First-principles data

La6MgGe2S14 [P3, #143] was studied in DFT-r2SCAN, where its me* in the ab plane equals 1.6 m_0 and its electron effective mass along [001] equals 0.70 m_0.